crystal, space group, method, result
Ga6 Pt3 Y1, P2_1/m, r2SCAN, field gradient Vzz (Y) 3.51 ×10²¹ V/m²; field gradient's asymmetry (Y) 0.32
C12H11FeNO5S, P-1, r2SCAN+rVV10, field gradient Vzz (N) -4.95 ×10²¹ V/m²; field gradient's asymmetry (N) 0.10; quadrupole coupling size (N) 2.45 MHz; highest NQR line (N) 1.90 MHz; field gradient Vzz (Fe) -3.05 ×10²¹ V/m²; field gradient's asymmetry (Fe) 0.69
Ni1 Ru1 Sb6, C2/m, r2SCAN, field gradient Vzz (Ni) -2.11 ×10²¹ V/m²; field gradient's asymmetry (Ni) 0.46; quadrupole coupling size (Ni) 8.25 MHz; highest NQR line (Ni) 4.27 MHz; field gradient Vzz (Ru) -2.41 ×10²¹ V/m²; field gradient's asymmetry (Ru) 0.06
At3 Cs1 Eu1, Cmcm, r2SCAN+rVV10, field gradient Vzz (Cs) 2.05 ×10²¹ V/m²; field gradient's asymmetry (Cs) 0.07; quadrupole coupling size (Cs) 0.170 MHz; highest NQR line (Cs) 0.036 MHz; field gradient Vzz (Eu) 1.74 ×10²¹ V/m²; field gradient's asymmetry (Eu) 0.30